First-principles data

B2GP-PLYP-D3(BJ)//ωB97X-D3(BJ) predicts that gaseous MoCl4(NCMe)⁻ (quartet, anion of: (acetonitrile)tetrachloromolybdenum) has a doublet–quartet electronic energy gap (E$_D$ − E$_Q$) of 0.17 eV.
ωB97M-V//ωB97X-D3(BJ) predicts that gaseous CoCp(NCMe)⁺ (quartet, rearranged, cation of: (acetonitrile)(cyclopentadienyl)cobalt) (remark: the doublet is spin-contaminated, so the true gap may differ much) has a doublet–quartet electronic energy gap (E$_D$ − E$_Q$) of 0.51 eV.